Calculated properties

Y4SeS3Te2 (C2) / LAK / hole mass (harmonic mean over directions) 0.491 m_e
LaYSc2O8 (No. 8) / DFT (PBEsol) (remark: doubtful: two programs disagree under PBEsol) / hole mass (harmonic mean over directions) 2.177 m_e
rhombohedral Bi2Te3 (R-3m), sheet, 3 layers / rev-vdW-DF2 / hole mass (harmonic mean over directions) 1.140 m_e
AlGeTe3 (No. 162), two-dimensional structure, 2 layers / r2SCAN+D3(BJ) / hole mass (harmonic mean over directions) 0.239 m_e
CuAsSe2 (No. 33) / EV93 (remark: doubtful: the gap is so narrow that the bands may be inverted) / hole mass (harmonic mean over directions) 0.781 m_e
CsSbF4 (C2) / DFT (r2SCAN) (remark: doubtful) / hole mass (harmonic mean over directions) 5.025 m_e
Ba2ZnO3 (No. 15) / DFT (r2SCAN) (remark: doubtful) / hole mass (harmonic mean over directions) 2.046 m_e
Ba3Sc4O9 (No. 166) / DFT-LDA / hole mass (harmonic mean over directions) 1.171 m_e
Mg3Zn3SeO5 (No. 155) / DFT (PBEsol) / hole mass (harmonic mean over directions) 0.746 m_e / highest zone-centre vibration of the computed cell 588.5 cm⁻¹
HfS2Br2 (No. 12) / DFT-LDA / hole mass (harmonic mean over directions) 2.630 m_e
Ag2SiSe3 (Cmc21) / revTPSS / hole mass (harmonic mean over directions) 0.692 m_e
MgCd2Zn3O6 (No. 157) / DFT (r2SCAN) / hole mass (harmonic mean over directions) 0.610 m_e